Within r2SCAN meta-GGA, a Ga atom (neighbours O at 1.80, 1.84, 1.90 and 2.11 Å; nearest metal Ga at 2.96 Å; 1.79 Å from the defect) at an O vacancy (charge +2; the missing O was bonded to 3 Ga; nearest metals Ga at 1.8 Å, Ga at 1.9 Å, Ga at 3.3 Å, Ga at 3.5 Å and Ga at 3.6 Å) in amorphous In-Ga oxide (In:Ga = 1:5) (remark: such values missed their lab check; a learned potential made the glass; includes a lasting rearrangement of the glass) is found to have a quadrupole coupling C_Q of ⁷¹Ga of 47.3 MHz and a field-gradient asymmetry η of 0.70.
A Ga atom (bonded to 5 O; 2.85 Å from the defect) at interstitial H (charge +1; as a hydroxyl; nearest metals Ga at 2.4 Å, Ga at 2.5 Å, Ga at 2.9 Å, Ga at 3.1 Å and Zn at 3.3 Å) in amorphous GaZnO_x (Ga/Zn = 5/1) was studied in HSE06 on r2SCAN geometries (remark: such values missed their lab check; a learned potential made the glass), where its quadrupole coupling C_Q of ⁷¹Ga equals 23.7 MHz.